{"compound": "Si", "system": "oxygen at an interstitial site adjacent to substitutional tellurium, charge +1, spin 1/2, about Cs symmetry, nucleus: Si with 4 Si at 2.35 to 2.36 Å, 5.78 Å from the atom with the most spin, mean of 2 alike", "method": "PBEsol on HSE06 geometries", "remark": "probably depends on the cell's size; the isotropic part lacks core polarization", "²⁹Si isotropic hyperfine coupling constant [MHz]": -23.7, "silicon-29 dipolar hyperfine coupling constant (A∥ − A_iso)/2 [MHz]": -0.32}
{"compound": "4H-SiC", "system": "silicon antisite on the carbon site adjacent to a silicon antisite on the carbon site, 4H polytype, charge +1, spin 1/2, on the hexagonal site of C and the hexagonal site of C, about Cs symmetry, nucleus: Si with 4 C at 1.86 to 1.89 Å, 3.75 Å from the atom with the most spin, mean of 2 alike", "method": "DFT-HSE06", "remark": "the isotropic part lacks core polarization", "²⁹Si isotropic hyperfine coupling constant [MHz]": -2.84, "silicon-29 dipolar hyperfine coupling constant (A∥ − A_iso)/2 [MHz]": -0.74}